According to HSE06//r2SCAN+rVV10, the removal of one surface atom as SiHCl2(g) on Si(110) terminated with 1 ML H (one per top Si atom) and loaded with 1.6 HCl/nm² (1.25 nm² supercell) (remark: not checked against measurements; a rebuilt layer, which a real surface needn't reach; an upper bound) has a removal energy (at the easiest site found, with any ligands taken from the surface) of 2.72 eV.
At the r2SCAN+rVV10 level, the removal of one surface atom as SiF3(g) on Si0.5Ge0.5(100)-(2×1), with one H on each dimer atom, after replacing 6.5 H per nm² by F (1.23 nm² supercell) (remark: not checked against measurements; a rebuilt layer, which a real surface needn't reach; an upper bound; one random arrangement of the alloy) shows a removal energy (at the easiest site found, with any ligands taken from the surface) of 2.78 eV.
At the RPBE//r2SCAN+rVV10 level, the removal of one surface atom as Cu(g) on clean Cu(111) surface after uptake of 9.1 F atoms/nm² (0.66 nm² supercell) (remark: not checked against measurements; an upper bound) shows a removal energy (at the easiest site found, with any ligands taken from the surface) of 3.04 eV.